Calculated properties

Crystal & Symmetry & Case & Method & Remark & Result \\
\hline
NiCoO2 & R-3m & +1.5% biaxial strain in the (0001) plane & MACE-MPA-0 (machine-learned potential) & - & strain energy E$_{s}$ 3.004 meV atom⁻¹; direction-averaged in-plane stress σ$_{ip}$ (positive for tension) 2.814 GPa \\
YAl$_{2}$N$_{3}$ (yttrium aluminum nitride) & #36 & uniaxially strained by +2% along [010] & SevenNet-0+D3(BJ) (machine-learned potential) & - & strain energy E$_{s}$ 2.350 meV atom⁻¹; uniaxial stress σ (positive in tension) 3.091 GPa \\
delafossite CuInO2 & R-3m & -3% uniaxial strain along [0001] & PBE & - & strain energy E$_{s}$ 9.232 meV atom⁻¹; uniaxial stress σ (positive in tension) -6.684 GPa \\
wurtzite beryllium telluride & #186 & uniaxially strained by +0.75% along [11$\bar{2}$0] & GFN1-xTB (tight binding) & - & strain energy E$_{s}$ 0.572 meV atom⁻¹; uniaxial stress σ (positive in tension) 1.127 GPa \\
kyawthuite (BiSbO4) & C2/c & -1% biaxial strain in the (001) plane & PBEsol & - & strain energy E$_{s}$ 2.162 meV atom⁻¹; direction-averaged in-plane stress σ$_{ip}$ (positive for tension) -2.469 GPa \\
Ta$_{3}$VO$_{10}$ (tantalum vanadium oxide) & #38 & under biaxial strain of +2.25% in the (100) plane, other dimensions fixed & PET-MAD-S 1.6 (machine-learned potential) & - & strain energy E$_{s}$ 11.80 meV atom⁻¹; direction-averaged in-plane stress σ$_{ip}$ (positive for tension) 4.970 GPa \\
YGa$_{2}$ intermetallic & #191 & uniaxially strained by -3% along [0001] & LDA & doubtful & strain energy E$_{s}$ 2.268 meV atom⁻¹ \\
PtSe2 & - & sheet, +2.4% biaxial strain in its plane & PBE & - & strain energy E$_{s}$ 12.85 meV atom⁻¹; average in-plane stress (tensile positive) 2.051 N/m \\
PbIrPAs & #156 & biaxial ε$_{∥}$ = +1%, (0001) plane & PET-OMat-S (machine-learned potential) & - & strain energy E$_{s}$ 0.701 meV atom⁻¹; direction-averaged in-plane stress σ$_{ip}$ (positive for tension) 0.443 GPa \\
CuCrHfSe$_{4}$ (copper chromium hafnium selenide) & #10 & uniaxially strained by +1% along [001] & PET-OMat-S (machine-learned potential) & - & strain energy E$_{s}$ 0.334 meV atom⁻¹; uniaxial stress σ (positive in tension) 0.549 GPa \\
MgCdZn$_{2}$S$_{4}$ (magnesium cadmium zinc sulfide) & #156 & biaxial ε$_{∥}$ = -2%, (0001) plane & SevenNet-0 (machine-learned potential) & - & strain energy E$_{s}$ 6.046 meV atom⁻¹; direction-averaged in-plane stress σ$_{ip}$ (positive for tension) -2.210 GPa \\
Na$_{3}$AsSe$_{4}$ & #114 & biaxial ε$_{∥}$ = +2.25%, (001) plane & PET-OMat-S (machine-learned potential) & - & strain energy E$_{s}$ 2.638 meV atom⁻¹; direction-averaged in-plane stress σ$_{ip}$ (positive for tension) 0.711 GPa \\
HfO2 & P42/nmc & +2% uniaxial strain along [001] & PBEsol & - & strain energy E$_{s}$ 3.766 meV atom⁻¹; uniaxial stress σ (positive in tension) 5.780 GPa \\
SrLuCuS3 & Cmcm & -1.5% biaxial strain in the (001) plane & r²SCAN & - & strain energy E$_{s}$ 5.031 meV atom⁻¹; direction-averaged in-plane stress σ$_{ip}$ (positive for tension) -2.407 GPa \\
Fe2Co3Ni3 & P-4m2 & -2.4% biaxial strain in the (001) plane & MACE-MPA-0 (machine-learned potential) & - & strain energy E$_{s}$ 9.182 meV atom⁻¹; direction-averaged in-plane stress σ$_{ip}$ (positive for tension) -5.998 GPa \\
Li$_{3}$FeN$_{2}$ (lithium iron nitride) & #72 & uniaxially strained by +0.5% along [010] & PET-OMat-S (machine-learned potential) & - & strain energy E$_{s}$ 0.147 meV atom⁻¹; uniaxial stress σ (positive in tension) 1.047 GPa \\